With r2SCAN, we obtain for aluminum-site silicon (site 4 of 4) in Ga4Al4P7As (#160) (1 out of 12) a cell parameter a of 3.881 Å, a unit-cell parameter c of 75.70 Å, a doped-site bond distance d_avg, averaged over the 4 nearest neighbours of 2.299 Å and an atomic volume change ΔΩ/Ω_0 of -0.610 %.
Calculations on Li4CuCl5 (R3m) with HSE06 yield a cell parameter a of 3.873 Å and a unit-cell parameter c of 47.29 Å.